First-principles data

Formula	Space group	Functional	Result
La3Pt4Sb4	Immm	r2SCAN	La 5d orbital occupancy per atom 2.1; normalized first moment of the occupied La 5d projected density of states about EF -2.64 eV; La 4f orbital occupancy per atom 0.2; normalized first moment of the occupied La 4f projected density of states about EF -2.06 eV; Pt 5d orbital occupancy per atom 9.1; normalized first moment of the occupied Pt 5d projected density of states about EF -3.50 eV
triclinic C22H18N4O2S2	P-1, No. 2	r²SCAN+rVV10	N 2p orbital occupancy per atom 3.6; centre of gravity of the occupied N 2p states with respect to the top of the valence band -6.41 eV; S 3p orbital occupancy per atom 4.4; centre of gravity of the occupied S 3p states with respect to the top of the valence band -1.38 eV
monoclinic AlPdCa2O6	P21/c, No. 14	r2SCAN	Pd 4d orbital occupancy per atom 7.7; normalized first moment of the occupied Pd 4d projected density of states about EF -4.30 eV; Al 3p orbital occupancy per atom 0.6; normalized first moment of the occupied Al 3p projected density of states about EF -4.09 eV; O 2p orbital occupancy per atom 5.1; normalized first moment of the occupied O 2p projected density of states about EF -2.29 eV
C8H20NiO4P2S4	P21/c	r²SCAN+rVV10	P 3p orbital occupancy per atom 1.3; centre of gravity of the occupied P 3p states with respect to the top of the valence band -6.45 eV; O 2p orbital occupancy per atom 4.4; centre of gravity of the occupied O 2p states with respect to the top of the valence band -5.68 eV; S 3p orbital occupancy per atom 4.5; centre of gravity of the occupied S 3p states with respect to the top of the valence band -3.17 eV
BiSb4S8	F-43m	r²SCAN+rVV10	Bi 6s orbital occupancy per atom 1.9; normalized first moment of the occupied Bi 6s projected density of states about EF -10.59 eV; Bi 6p orbital occupancy per atom 2.2; Sb 5s orbital occupancy per atom 1.9; normalized first moment of the occupied Sb 5s projected density of states about EF -8.15 eV; Sb 5p orbital occupancy per atom 2.3
cubic HfAu3NaTe4	P-43m, No. 215	r²SCAN+rVV10	Au 5d orbital occupancy per atom 9.8; centre of gravity of the occupied Au 5d states with respect to the top of the valence band -3.93 eV; Hf 5d orbital occupancy per atom 3.1; centre of gravity of the occupied Hf 5d states with respect to the top of the valence band -2.77 eV; Te 5s orbital occupancy per atom 1.8; centre of gravity of the occupied Te 5s states with respect to the top of the valence band -11.61 eV
monoclinic UTlO3F	P21/m, No. 11	r2SCAN	Tl 6s orbital occupancy per atom 1.9; centre of gravity of the occupied Tl 6s states with respect to the top of the valence band -2.59 eV; Tl 6p orbital occupancy per atom 0.4; centre of gravity of the occupied Tl 6p states with respect to the top of the valence band -3.29 eV; U 6d orbital occupancy per atom 1.6; centre of gravity of the occupied U 6d states with respect to the top of the valence band -3.70 eV
orthorhombic RuSb	Pnma, No. 62	r2SCAN	Ru 4d orbital occupancy per atom 7.6; normalized first moment of the occupied Ru 4d projected density of states about EF -2.08 eV; Sb 5s orbital occupancy per atom 1.5; normalized first moment of the occupied Sb 5s projected density of states about EF -10.01 eV; Sb 5p orbital occupancy per atom 3.1; normalized first moment of the occupied Sb 5p projected density of states about EF -3.87 eV